Simulation summary

With r2SCAN, we obtain for Cs2CdHgSb2 in P-6m2 (on the lattice of Rb2CdHgSb2) an electronic DOS in a window of about ±0.2 eV centered on the Fermi energy of 0.036 states/eV per atom.
Calculations on tetragonal Ta3Pd2 in I4/mmm with PBEsol yield a volume of 16.4 Å^3/atom.
Calculations on monoclinic Sr3CaCl4Br4 in Cm with SevenNet-l3i5 (machine-learned potential) yield a volume of 33.0 Å^3/atom.
Calculations on orthorhombic Sr2Mg2HfScPt4 in C222 with PET-OMat-S (machine-learned potential) (remark: without LO-TO splitting) yield a top zone-centre optical mode of 300 cm-1.
Calculations on hexagonal CsAgS in P63/mmc with PBEsol+D3(BJ) yield a volume of 27.1 Å^3/atom.
Calculations on CsAgMgTe2 in I-4m2 with HSE06 yield a calculated minimum direct energy gap of 2.480 eV.
Calculations on hexagonal AuZn2Ge in P63/mmc with SevenNet-l3i5 (machine-learned potential) yield a volume of 17.8 Å^3/atom.
With r2SCAN+D3(BJ)-ATM, we obtain for ε1-Cu3Ge in Pmmn (-0.5% uniaxial strain along [001]) a volume of 12.2 Å^3/atom.
With HSE06, we obtain for monoclinic FeRu2Co3Ga6 in C2/m a calculated band gap of 0.00 eV.
Calculations on PtNiCu2 in P4/mmm with EAM (force field) yield an elastic tensor component C44 of 87.36 GPa, a Hill-averaged Poisson ratio of 0.352, a longitudinal sound velocity v_l (polycrystalline) of 4.375 km/s, a transverse sound velocity v_t of the polycrystalline aggregate of 2.088 km/s and an elastic Debye temperature θ_D of 308.0 K.
Calculations on orthorhombic Sr3PbO4 in Amm2 (biaxially strained by +4.5% in the (100) plane, cell otherwise fixed) with HISS yield a calculated band gap of 3.29 eV.
Calculations on monoclinic Ba3SrSn2S8 in C2 with r2SCAN yield a static dielectric constant κ of 10.4.
Calculations on orthorhombic Y2AlSi2 in Immm (biaxially strained by +1% in the (001) plane, cell otherwise fixed) with SCAN+rVV10 yield a calculated band gap of 0.00 eV.
Calculations on tetragonal BaYF5 in P4/mmm (-2.25% isotropic strain within the (001) plane) with PBEsol (remark: without LO-TO splitting) yield a top zone-centre optical mode of 430 cm-1.
With PBEsol, we obtain for ScLaNi4 in F-43m a ΔE_f of -0.39 eV per atom.
With r2SCAN, we obtain for MgScMoO4 in Imma a calculated band gap of 0.00 eV.
With PET-OMat-S (machine-learned potential), we obtain for tetragonal InGa2P2As in I-4m2 a volume of 23.6 Å^3/atom.
Calculations on LuTaN2O in Fmm2 with HSE06 yield a mass density of 10.90 g/cc, an average nearest-neighbour interatomic distance of 2.032 Å, a lattice parameter a of 7.686 Å, a b-axis lattice constant of 7.939 Å, a c lattice constant of 7.987 Å and an average Lu-site bond length (8 nearest neighbors) of 2.593 Å.
With optB88-vdW, we obtain for RhCu5 in R32 an electronic DOS in a window of about ±0.2 eV centered on the Fermi energy of 0.440 states/eV per atom.
With HSE06, we obtain for Mg2ScPd3 in P4/mmm (-1.5% uniaxial strain along [110]) (remark: without LO-TO splitting) a top zone-centre optical mode of 311 cm-1.
Calculations on tetragonal ZrTaAg in P4/nmm with r2SCAN yield a lattice parameter a of 3.418 Å, a c lattice constant of 9.853 Å, a mass density of 10.96 g/cc and an average nearest-neighbour interatomic distance of 2.876 Å.
With HSE06, we obtain for Mg2ZnPb3Se3Te3 in Cm (on the lattice of Mg2ZnCd3Se3Te3) (remark: without LO-TO splitting) a top zone-centre optical mode of 179 cm-1.
With PET-MAD-S 1.6 (machine-learned potential), we obtain for In4GaPSb4 in R3m (remark: without LO-TO splitting) a top zone-centre optical mode of 300 cm-1.
With PET-MAD-S 1.6 (machine-learned potential), we obtain for TaRhPdAg in Pmmm an arithmetic mean of the Voigt and Reuss shear moduli of 60.18 GPa, a Hill-averaged Young's modulus of 162.2 GPa, a Hill-averaged Poisson ratio of 0.347, a longitudinal sound velocity v_l (polycrystalline) of 4.409 km/s, a transverse sound velocity v_t of the polycrystalline aggregate of 2.133 km/s and an elastic Debye temperature θ_D of 285.4 K.
Calculations on monoclinic wolframite-type CuWO4 in P2/c with HSE06 (remark: not the ground state; doubtful) yield a calculated band gap of 3.08 eV. Experimentally, CuWO4 (P-1) has a band gap of 2.25 eV.
Calculations on cubic beryllium peroxide (BeO2) in Pa-3 with PBEsol yield a lowest optical-branch frequency at the BZ center (negative for an imaginary mode) of 374.9 cm-1, a direction-averaged optical dielectric constant of 3.839, a long-wavelength refractive index n_∞ averaged over polarisation directions of 1.959 and a birefringence (n_e − n_o) of 0.000.
With OFR2, we obtain for Zn5CdO6 in R32 (remark: doubtful: the cell and its end members may not have kept one structure) a CdO–ZnO mixing energy (P63/mmc endmembers as reference) of 24.57 meV per atom.
Calculations on cubic Cs2KAlH6 in Fm-3m with r2SCAN yield an arithmetic mean of the Voigt and Reuss shear moduli of 17.02 GPa, a Hill-averaged Young's modulus of 41.11 GPa, an elastic tensor component C11 of 46.05 GPa, an elastic tensor component C12 of 12.14 GPa and an elastic tensor component C44 of 17.06 GPa.
With Stillinger-Weber (force field), we obtain for rhombohedral Hg2Cd3S2Te3 in R3m (remark: without LO-TO splitting) a top zone-centre optical mode of 339 cm-1.
Calculations on Sr2Ni3P4 in P-4m2 (on the lattice of Ca2Ni3P4) with r2SCAN yield an electronic DOS in a window of about ±0.2 eV centered on the Fermi energy of 0.446 states/eV per atom.
Calculations on tetragonal BSi2As in I-42d (+0.5% isotropic strain within the (100) plane) with r2SCAN+SOC yield a calculated band gap of 0.23 eV.
With r2SCAN, we obtain for trigonal RbHgAlF6 in P312 a lowest optical-branch frequency at the BZ center (negative for an imaginary mode) of 35.44 cm-1, a direction-averaged optical dielectric constant of 2.051, a long-wavelength refractive index n_∞ averaged over polarisation directions of 1.432 and a birefringence (n_e − n_o) of -0.084.